Calculated properties

We ran r²SCAN+rVV10 on TiCl4 adsorbed on bare Ni(111) (coverage 1.20 per nm², intact) (remark: at best metastable, as a reacted form is lower in r2SCAN+rVV10) and found that its shortest Cl-Ni bond length between adsorbate and surface is 2.35 Å, its shortest Ti-Ni bond length between adsorbate and surface is 2.10 Å and its largest adsorption-induced change in Ti-Cl bond length is 0.268 Å.